First-principles data

the reaction HCl* + O* → OH* + Cl* on Mo/N-terminated β-Mo2N(001) was studied in r²SCAN+rVV10//rev-vdW-DF2 (remark: the same calculation in rev-vdW-DF2 missed its lab check; no saddle, as the path falls straight to the products; the top lies below the separated reactants or products), where its forward barrier on the proposed reaction coordinate, measured from the reactants adsorbed apart from each other equals -0.56 eV.

Within rev-vdW-DF2, H adatom overlayer on Pt(111) (slab area 1.29 × 10⁻¹⁴ cm² per cell) is found to have a ΔEf per adsorbate at 0.8 nm^-2 vs. H2(g), mean of -0.46 eV, a ΔEf per adsorbate at 2.3 nm^-2 vs. H2(g), mean of -0.45 eV, a ΔEf per adsorbate at 4.7 nm^-2 vs. H2(g), mean of -0.43 eV, a ΔEf per adsorbate at 7.0 nm^-2 vs. H2(g), mean of -0.42 eV, a ΔEf per adsorbate at 9.3 nm^-2 vs. H2(g), mean of -0.40 eV and a ΔEf per adsorbate at 11.7 nm^-2 vs. H2(g), mean of -0.39 eV.

Within r²SCAN+rVV10, monoclinic (P21/c) ZrO2 with Sc on 6.25% of the cation sites and compensating vacancies on 1.56% of the O sites (clamped to the polar phase's (111) plane at +1% biaxial strain, in its own lowest orientation, one quasi-random Zr30Sc2O63 cell) (remark: not checked against measurements) is found to have a relative energy with respect to the ferroelectric Pca2_1 film of 25.1 meV per formula unit.

A Sc substitutional on Hf next to a C substitutional on O in HfO2 (Pca21) (charge -1, at a 3-fold site of O, C1 symmetry, local vibrational mode: the only one) was studied in r²SCAN (remark: its lab check passed, but had no case like this; the structure may be metastable in r2SCAN; may lie within the host's longitudinal optical band), where its harmonic frequency equals 802 cm⁻¹ and its harmonic frequency ω with an O atom 1.55 Å away from the defect's C labeled as ¹⁸O instead of ¹⁶O equals 797 cm⁻¹.

polar orthorhombic (Pca21) Hf0.5Zr0.5O2 with Lu on 6.25% of the cation sites and compensating vacancies on 1.56% of the O sites ((001)-oriented film at 0% biaxial strain, single Hf15Zr15Lu2O63 special quasirandom structure) was studied in r²SCAN+rVV10, where its cell volume divided by the number of cation sites equals 33.75 Å³, its average polar distortion amplitude per anion, measured from the fluorite positions equals 0.273 Å and its σ∥ (mean in-plane stress, tensile positive) equals 0.0 GPa.

An O atom (bonded to 2 Ga and 1 Zn; 3.36 Å from the defect) at interstitial H (charge -1; as H on metal; nearest metals Ga at 1.7 Å, Ga at 2.0 Å, Zn at 2.9 Å, Ga at 2.9 Å and Ga at 3.4 Å) in amorphous InGaZnO4 of low density (5.53 g/cm³) was studied in LAK on r²SCAN geometries (remark: such values missed their lab check; a learned potential made the glass; usually not the lowest form at this charge; includes a lasting rearrangement of the glass), where its C_Q(¹⁷O) equals 4.11 MHz.

Within CCSD(T)//ωB97X-D3(BJ), the gas-phase ion-pair formation e⁻ + SiMe3(OMe) → SiMe3⁺ + OCH3⁻ + e⁻ (remark: not checked against measurements) is found to have a thermochemical onset at 0 K of 9.82 eV.

Within HSE06-D3(BJ)//r²SCAN+rVV10, the etch step (*Si)2(*SiCl)SiCl + CF2(g) → (*Si)(*SiCl)SiCl-CF2-*Si (CF2 inserting into the Si-Si back bond) on Si(100)(2×1) with two Cl atoms per dimer (one on each Si) (simulation box with 1.18 nm² in-plane area) (remark: its k-points omit Γ, so the gap may be too wide) is found to have a calculated thin-slab energy gap before the reaction step, taking surface states into account of 1.95 eV, an E_HOMO − E_vac of the slab before reaction of -6.55 eV, an energy of the lowest unoccupied state of the initial slab, referenced to vacuum of -4.60 eV, a calculated HOMO–LUMO gap of the thin slab at the transition state, including surface states of 1.82 eV and a calculated bandgap of the thin slab with surface states in the adsorbed-product configuration of 2.08 eV.